Task: estimate the r²SCAN result for the amorphous Si0.6La0.4O1.8–GaN interface (remark: a learned potential made the glass).
Answer: insulator density 4.08 g/cc and optical dielectric constant of the insulator 2.96

Q: What does r²SCAN+rVV10 with HSE06 band edges give for a film of cubic SrS (100) on tetragonal K2UO4 (001)?
A: The valence band discontinuity ΔEv (positive if higher in SrS) is 1.35 eV and the conduction band discontinuity ΔEc (positive if higher in SrS) is 1.48 eV.